First-principles data

HSE06 gives orthorhombic CoCuPd₈ intermetallic (Cmmm, orthorhombic) (at p = 3 GPa) a density of states within about 0.2 eV of the Fermi level of 0.504 states/eV per atom, a spin polarisation near the Fermi level of -62.08 % and a largest spin moment on one atom of 2.542 μB.
BEEF-vdW gives CaYSe2 (R-3m) a density of states within about 0.2 eV of the Fermi level of 0.399 states/eV per atom, a mean Fermi velocity of 5.808 10⁵ m/s, a Drude plasma energy (mean over directions) of 4.165 eV, a Drude plasma energy (in the basal plane) of 4.523 eV, a Drude plasma energy (along c) of 3.335 eV and a resistivity times mean free path, ρλ (mean over directions) of 19.08 10⁻¹⁶ Ω m².